Computed values

With HSE06 hybrid DFT, we obtain for Mg3Sn3S2Te4 (P4mm) a theoretical electronic band gap of 0.00 eV.

With DFT-LDA, we obtain for Ti2WFe3 (P4/mmm, No. 123) a mean density of states in a window of roughly ±0.2 eV centred on E_F of 0.817 states/eV per atom, a spin polarization around the Fermi energy of 59.09 % and a max. atomic spin moment m_s of 0.930 Bohr magnetons.

Calculations on Ga8N3Sb5 (P3m1) with GGA-PBEsol yield an average volume per atom of 21.6 Å3/atom.

Calculations on YNiGe2 (Cmcm) (+3% biaxial strain in the (010) plane) with r2SCAN meta-GGA yield a mean density of states in a window of roughly ±0.2 eV centred on E_F of 0.387 states/eV per atom, an E_strain of 10.40 meV atom⁻¹ and a direction-averaged in-plane stress σ_ip (positive for tension) of 3.352 GPa.

With GGA-PBEsol, we obtain for VCoFe6Pt2Ni6 (Cm) (remark: doubtful) a formation energy of -0.06 eV/atom.

With MACE-MPA-0 (machine-learned potential), we obtain for TaCoIr (Pmma) a formation energy of -0.40 eV/atom.

With MACE-MPA-0 (machine-learned potential), we obtain for Mn3Hg3S4Te2 (P3m1, No. 156) a bulk modulus B_0 of 39 GPa.

With GGA-PBEsol, we obtain for AgMg5 (I4/mcm) a mean density of states in a window of roughly ±0.4 eV centred on E_F of 0.386 states/eV per atom.

With GGA-PBEsol, we obtain for SrAl2ZrO6 (P4/mmm, No. 123) an average volume per atom of 10.0 Å3/atom.

With HSE06 hybrid DFT, we obtain for Zn8AlGa (C2/m, No. 12) (-0.5% biaxial strain in the (001) plane) (remark: doubtful: it relaxed to a cell whose proportions differ from the given one's by over 8%) a mean density of states in a window of roughly ±0.2 eV centred on E_F of 0.244 states/eV per atom, an E_strain of 0.383 meV atom⁻¹ and a direction-averaged in-plane stress σ_ip (positive for tension) of -0.698 GPa.

Calculations on Pt6GaSn (Fm-3m) with OFR2 yield a mean density of states in a window of roughly ±0.2 eV centred on E_F of 0.499 states/eV per atom.

Calculations on Rh6NiPt (Cmmm) with HSE06 hybrid DFT yield a theoretical electronic band gap of 0.00 eV.